Calculated properties

Crystal; Case; Method; Remark; O 1s XPS binding energy shift (initial-state approximation) referenced to the mean of all O sites in the defect-free film [eV]; Initial-state O 1s core-level binding energy shift relative to the same atom in the defect-free structure [eV]
amorphous InGaZnO4; "O atom (bonded to 2 In and 1 Ga; 3.92 Å from the defect) at an O vacancy holding two H (charge 0; as two H on metals; the missing O was bonded to 3 In and 1 Zn; nearest metals In at 1.8 Å, Zn at 2.0 Å, In at 2.2 Å, In at 2.6 Å and Ga at 3.5 Å)"; r²SCAN; "not checked against measurements; a learned potential made the glass; includes a lasting rearrangement of the glass; with the core hole its sign may differ"; -0.20; 0.14